DFT results

At the transition-state theory on HSE06-D3(BJ)//r²SCAN+rVV10 with a ωB97M-V cluster correction level, the reaction O-SiH(NMe2)(OH)* + H2O → O-SiH(OH)2* + HNMe2 (co-reactant's ligand exchange; following O-H* + SiH(NMe2)3 → O-SiH(NMe2)2* + HNMe2 and then O-SiH(NMe2)2* + H2O → O-SiH(NMe2)(OH)* + HNMe2; the grafted Si is bonded to one O of the surface) on α-cristobalite SiO2(101) at a hydroxyl coverage of 4.9 nm⁻² (one OH per silanol Si) (calculated in a cell of 1.63 square nanometers) (remark: r2SCAN+rVV10 missed its lab check on barriers; a higher saddle may lie on the way) shows a log10 of the barrier-crossing rate in s⁻¹ per vacant site from the gas phase at 100 °C and 1 Torr of 0.0, a log10 of the barrier-crossing rate in s⁻¹ per vacant site from the gas phase at 200 °C and 1 Torr of 0.3, a log10 of the barrier-crossing rate in s⁻¹ per vacant site from the gas phase at 300 °C and 1 Torr of 0.5, a log10 of the barrier-crossing rate in s⁻¹ per vacant site from the gas phase at 400 °C and 1 Torr of 0.7, a log10 of the first-order rate constant in s⁻¹ for barrier crossing from the adsorbed state at 100 °C of 0.3 and a log10 of the first-order rate constant in s⁻¹ for barrier crossing from the adsorbed state at 200 °C of 2.8.
According to transition-state theory on r²SCAN+rVV10, the etch step (*Ge)2Ge(OH)2 + HF(g) → (*Ge)GeF(OH)2 + *GeH (HF breaking the Ge-Ge back bond; once the site has reacted with 1 H2O) on Ge(100)-(2×1), with one H on each dimer atom (1.28 nm² cell) (remark: this method missed its lab check on barriers) has a log₁₀ of the barrier-crossing rate (s⁻¹ per free site) from the gas phase at 25 °C and 1 Torr of -17.2, a log₁₀ of the barrier-crossing rate (s⁻¹ per free site) from the gas phase at 250 °C and 1 Torr of -8.6, a log₁₀ of the barrier-crossing rate (s⁻¹ per free site) from the gas phase at 600 °C and 1 Torr of -4.0, a base-10 logarithm of the first-order rate constant in s⁻¹ for reaction of the adsorbed reactant at 25 °C of -16.2, a base-10 logarithm of the first-order rate constant in s⁻¹ for reaction of the adsorbed reactant at 250 °C of -3.6 and a base-10 logarithm of the first-order rate constant in s⁻¹ for reaction of the adsorbed reactant at 600 °C of 3.2.
At the transition-state theory on r²SCAN+rVV10 level, the etch step F2(g) → F (on the site's neighbour Si) + F (on the site's own Si), with the surface's Si-Si parted (the first reaction of F2 near the Si-Si back bond of (*Si)(*SiH)SiF2; once the site has reacted with 1 HF) on Si(110) with a monolayer of H (one on each outermost Si atom) (computational cell spanning 1.25 nm² in the surface plane) (remark: this method missed its lab check on barriers; another bond may react more easily; the saddle may be that of another motion) shows a log₁₀ of the barrier-crossing rate (s⁻¹ per free site) from the gas phase at 25 °C and 1 Torr of 4.9, a log₁₀ of the barrier-crossing rate (s⁻¹ per free site) from the gas phase at 250 °C and 1 Torr of 4.5 and a log₁₀ of the barrier-crossing rate (s⁻¹ per free site) from the gas phase at 600 °C and 1 Torr of 4.4.